DFT results

According to r2SCAN, Sr2SnHfO6 (space group P4/mmm) (at 8 GPa) has a lattice parameter a of 4.037 Å, a unit cell dimension c of 8.029 Å, a ρ of 7.212 g/cc, an average nearest-neighbor distance of 2.175 Å and an average Sn-site bond length (6 nearest neighbors) of 2.011 Å.
At the PBE level, Sb2FeGaO6 (space group R3) ((0001) biaxial strain, ε = -4.5%) shows a lattice parameter a of 5.398 Å, a unit cell dimension c of 14.66 Å, a ρ of 6.264 g/cc, an average nearest-neighbor distance of 1.946 Å, a min. O–1NN distance of 1.906 Å and a largest O–ligand distance in the first coordination shell of 2.197 Å.
According to LDA, Ti3Co3GeSi2 (space group P-6) (+2.4% [1-100] uniaxial strain) has a lattice parameter a of 6.065 Å, a unit cell dimension c of 3.594 Å, a ρ of 6.607 g/cc, an average nearest-neighbor distance of 2.379 Å, a min. Si–1NN distance of 2.290 Å and a largest Si–ligand distance in the first coordination shell of 2.572 Å.
According to PBE, FeMn2CSn (space group P4/mmm) (at 8 GPa) has a lattice parameter a of 3.825 Å, a unit cell dimension c of 3.848 Å, a ρ of 8.745 g/cc, an average nearest-neighbor distance of 2.073 Å, a min. Fe–1NN distance of 1.924 Å and a largest Fe–ligand distance in the first coordination shell of 1.924 Å.
Experimentally, MoP (P-6m2) has a = 3.223, c = 3.191 Å (WC type) and a density of 7.34 g/cm³ (hexagonal, 298 K). At the PBE level, WC-type MoP shows a lattice parameter a of 3.239 Å, a unit cell dimension c of 3.194 Å, a ρ of 7.262 g/cc and an average nearest-neighbor distance of 2.459 Å.
Measurements on MoN (hexagonal) find a density of 9.2 g/cm³ (298 K). According to PBEsol, MoN (space group P63/mmc) has a lattice parameter a of 2.832 Å, a unit cell dimension c of 11.30 Å, a ρ of 9.306 g/cc, an average nearest-neighbor distance of 2.146 Å, a min. N–1NN distance of 2.131 Å and a largest N–ligand distance in the first coordination shell of 2.190 Å.
In experiments on SnO (P4/nmm), a = 3.796 Å (litharge type (B10)) and the density is 6.25 g/cm³ (tetragonal, PbO (red) type). According to rev-vdW-DF2, alpha-SnO (space group P4/nmm) has a lattice parameter a of 3.846 Å, a unit cell dimension c of 4.846 Å, a ρ of 6.242 g/cc and an average nearest-neighbor distance of 2.246 Å.
At the PBE level, MnVO3 (space group R-3) (at 1.5 GPa) shows a lattice parameter a of 5.011 Å, a unit cell dimension c of 14.14 Å, a ρ of 4.988 g/cc, an average nearest-neighbor distance of 1.917 Å, a min. Mn–1NN distance of 2.028 Å and a largest Mn–ligand distance in the first coordination shell of 2.201 Å.